First-principles data

compound & method & γ$_{int}$ [J m⁻²] \\
\hline
AuGa/SiGe(110) & DFT (r2SCAN) & 0.79 \\
PtTe/CdZnTe$_{2}$(110) & DFT (r2SCAN) & 0.69 \\
Ti3SiC2 on Si(001) & DFT (r2SCAN) & 1.28 \\
Ni$_{3}$Sn$_{4}$/c-BN(001) & DFT (r2SCAN) & 4.67 \\
PdIn/aluminum nitride (10-10) & DFT (r2SCAN) & 2.07 \\
TiCo3 on 3C-SiC(001) & DFT (r2SCAN) & 1.70 \\
VPt$_{3}$/cadmium telluride (110) & DFT (r2SCAN) & 0.84 \\
Ti$_{4}$P$_{3}$/β-Ga$_{2}$O$_{3}$(001) & DFT (r2SCAN) & -1.18 \\
ErSi on Si(110), with segregated Se & DFT (r2SCAN) & 0.64 \\
purple plague/gallium phosphide (001) & DFT (r2SCAN) & 1.02 \\
TaNi$_{2}$Ga/α-Ga$_{2}$O$_{3}$(0001) & DFT (r2SCAN) & 0.64 \\
niobium-germanium/4H-SiC(000-1) & DFT (r2SCAN) & 1.55 \\
Tb on AlP(110) & DFT (r2SCAN) & -1.88 \\
Pd on diamond(111) & DFT (r2SCAN) & 3.40 \\
Pd2As on BAs(110) & DFT (r2SCAN) & 1.06 \\
VSn$_{2}$/6H-SiC(0001) & DFT (r2SCAN) & 1.44 \\
YGe/4H-SiC(0001) & DFT (r2SCAN) & 1.68 \\
PtGa$_{2}$/InAlP$_{2}$(110) & DFT (r2SCAN) & 0.76 \\
Ti$_{2}$Pd/4H-SiC(000-1) & DFT (r2SCAN) & 1.25 \\
Y$_{3}$Si$_{5}$/silicon(110), with segregated Se & DFT (r2SCAN) & 0.68 \\
VNi2Ga on O-terminated diamond(001) & DFT (r2SCAN) & -1.82 \\
LaPt$_{5}$/O-terminated diamond(001) & DFT (r2SCAN) & -0.97 \\
nickel arsenide/InGaP$_{2}$(001) & DFT (r2SCAN) & 0.80 \\
rhodium dioxide/zinc oxide (10-10) & DFT (r2SCAN) & 0.94 \\